Calculated properties

r2SCAN+U predicts that dolomite-type MgSn(BO<sub>3</sub>)<sub>2</sub> has a shear modulus of 91 GPa and a Young's modulus of 228 GPa.
r2SCAN meta-GGA gives orthorhombic Y<sub>20</sub>Si<sub>11</sub>Sb (Amm2, no. 38) a shear modulus of 56 GPa and a Young's modulus of 134 GPa.
r2SCAN meta-GGA gives rhombohedral Zr<sub>3</sub>MnFe<sub>8</sub> (R3m, no. 160) a shear modulus of 85 GPa and a Young's modulus of 212 GPa.
r2SCAN meta-GGA gives ZrNiIr (P63/mmc) a shear modulus of 71 GPa and a Young's modulus of 192 GPa.
Experiment gives LaPdBi (F-43m) a Young's modulus of 83 GPa (half-Heusler, polycrystal, PEM). r2SCAN+rVV10 predicts that cubic LaPdBi (F-43m, no. 216) has a shear modulus of 36 GPa and a Young's modulus of 95 GPa.
r2SCAN meta-GGA predicts that Ta5Mo11 (Pm) has a shear modulus of 109 GPa and a Young's modulus of 285 GPa.
r2SCAN meta-GGA predicts that rhombohedral Sc<sub>8</sub>Ti<sub>9</sub>InB<sub>36</sub> (R-3m, no. 166) has a shear modulus of 225 GPa and a Young's modulus of 503 GPa.
r2SCAN+rVV10 gives orthorhombic Sc<sub>3</sub>Ge<sub>4</sub> (Cmcm, no. 63) a shear modulus of 60 GPa and a Young's modulus of 148 GPa.
r2SCAN+rVV10 predicts that orthorhombic sodium tetraiodoaluminate (NaAlI<sub>4</sub>) (Pnma, no. 62) has a shear modulus of 5 GPa and a Young's modulus of 14 GPa.
r2SCAN meta-GGA gives orthorhombic YAu<sub>4</sub>Si<sub>2</sub> (Cmmm, no. 65) a shear modulus of 32 GPa and a Young's modulus of 88 GPa.
r2SCAN meta-GGA gives Sr2Zn5Si3 (P4mm) a shear modulus of 50 GPa and a Young's modulus of 121 GPa.
r2SCAN+rVV10 predicts that HfTi2O6 (Pbcn) has a shear modulus of 90 GPa and a Young's modulus of 236 GPa.